DFT results

compound, space group, theory, result
rock-salt tantalum(IV) carbide, "Fm-3m, cubic", r²SCAN, critical strain at the ideal tensile strength 16 %; σ_ideal for tension along a cube edge 43.0 GPa
rhombohedral aluminum(III) oxide (Al2O3), "R-3, rhombohedral", r²SCAN, critical strain at the ideal tensile strength 22 %; ideal strength under tension parallel to c 48.8 GPa